We ran DFT-r2SCAN on Rb2NaNpF6 (P-1) and found that its G is 9.6 GPa, its Young's modulus of elasticity is 26.4 GPa, its Poisson ratio is 0.38, its mass density is 4.90 g/cc, its bulk modulus under hydrostatic loading is 35.4 GPa and its elastic anisotropy index Aᵁ is 2.4.
We ran r²SCAN+U+rVV10 on Al2TiBr8 (C2/c) and found that its C46 is -2.6 GPa.